First-principles data

Q: What does transition-state theory with Eckart tunneling on r2SCAN-D4//ωB97X-D3(BJ) give for the gas-phase abstraction Pt(CH3)2(cod) + NH2 → Pt(cyclo[CH2CH2CHCHCH2CHCHCH])(CH3)2 + NH3 (cod: 1,5-cyclooctadiene) (remark: not checked against measurements)?
A: The log10 rate constant (cm3 molecule-1 s-1, 100 °C, high-P limit) is -12.1, the log10 rate constant (cm3 molecule-1 s-1, 200 °C, high-P limit) is -12.3, the log10 rate constant (cm3 molecule-1 s-1, 300 °C, high-P limit) is -12.4 and the log10 rate constant (cm3 molecule-1 s-1, 400 °C, high-P limit) is -12.4.

Task: estimate the rev-vdW-DF2 result for CH2 adsorbed on Si-terminated tetragonal WSi2(112) precovered with 4.8 CH3 per nm² (slab cell with a surface area of 1.24 nm²) (remark: this method missed its lab check on clean surfaces; the surface itself rearranges).
Answer: coverage-induced change in adsorption energy from the clean surface (positive if weaker) 0.38 eV

Q: What does DD-PBE0 on HSE06 geometries give for the Si-Si pair (Si_{Hf}–Si_{Hf}) in hafnon (hafnium silicate) (charge +1, spin 1/2, about C1 symmetry, nucleus: Si with 4 O at 1.59 to 1.68 Å, part of the defect, 3.97 Å from the atom with the most spin) (remark: the isotropic part lacks core polarization)?
A: The ²⁹Si Fermi contact term is 0.02 MHz and the anisotropic HF interaction constant b for ²⁹Si (defined by A∥ = a + 2b) is -0.22 MHz.

Task: estimate the BEEF-vdW on rev-vdW-DF2 geometries result for an ordered monolayer of the phosphonic acid C18H39O3P (R-PO(OH)2 → RPO3* + H2, R = octadecyl) on bare (111)-oriented nickel surface (remark: this kind of calculation missed its lab check).
Answer: SAM packing density with the lowest energy per adsorbate (3.21 vs 3.85 vs 4.81) 3.21 molecules/nm²